Computed values

With r²SCAN+rVV10, we obtain for In4 Se3 (space group Pnnm) a density of 5.96 g/cm³, an energy above competing phases of 9 meV/atom and a cohesive energy of 3.22 eV/atom. With r²SCAN+rVV10, we obtain for Be1 I4 Mg1 (space group I222) a volume of 37.9 Å³/atom. Calculations on Li3Hf9N11 (space group P63mc) with r2SCAN yield a formation energy of -1.73 eV/atom. Calculations on BaAu2GeS4 (space group I222) with DD-r²SCANH with spin-orbit coupling yield an excess of the least direct gap over the band gap by DD-r2SCANH of 0.20 eV. Calculations on C16 Ca15 N32 Sn1 (space group R-3m) with r2SCAN yield a hole self-trapping energy of 1.18 eV and a depth of the self-trapped hole's level of 2.54 eV. Calculations on Ca3 Ge2 Ir3 Lu3 Pt1 Si4 (space group Cm) with r2SCAN yield a shear modulus of 62 GPa and a Young's modulus of 155 GPa. In the lab, CaTiO3 (Pnma) shows a formation enthalpy of -1660.6 kJ/mol, or -3.4422 eV/atom (298 K). Calculations on CaTiO3 (space group R-3c) with r²SCAN+U yield a formation energy of -3.44 eV/atom. Calculations on the (012) surface of Zr2Fe2GeSi (space group Pmma) with r2SCAN yield a surface energy of 2.14 J/m2. With a fit to the RPA's screening (on r²SCAN's bands), we obtain for Ac1 P1 (space group Fm-3m) an inverse range of the screening of 1.25 Å⁻¹. With HSE06, we obtain for Au1 I5 Mg2 (space group C2/m) a calculated band gap of 3.48 eV. Calculations on O5 V2 (space group P4mm) (metal: Li, role: cathode, start: crystal) with HSE06 (remark: the crystal is unstable) yield a mean voltage with Li down to 1.5 V of 2.99 V. With r2SCAN, we obtain for the (0001) surface of Sc2Mg3Pb3 (space group P63/mcm) a work function of 3.31 eV.